the NbPd2Si2W(010) surface [P21/m] (7.4-Å-thick slab) was studied in DFT-HSE06, where its vacuum work function equals 4.5 eV.
Within DFT-HSE06, a neutral arsenic antisite on the aluminum site (AsAl) (next to 4 As) in Al3As4In3P2 [C222] (24-atom host supercell) is found to have a computed largest spacing between adjacent energy levels near the Fermi level of 0.517 eV and a computed highest occupied to lowest unoccupied eigenvalue gap of 0.517 eV.
Within HISS, the Co3NiPt4(100) surface [I4/mmm] (5.7-Å-thick slab) is found to have a density of electronic states g(E) within roughly 0.2 eV on either side of the Fermi level of 0.300 states/eV per atom, a spin polarization near the Fermi level of -17.58 % and a largest on-site spin moment of 2.690 μ_B.
the NbW(010) surface [Cmmm] (11.3-Å-thick slab) was studied in DFT-HSE06, where its computed electronic band gap equals 0.0 eV.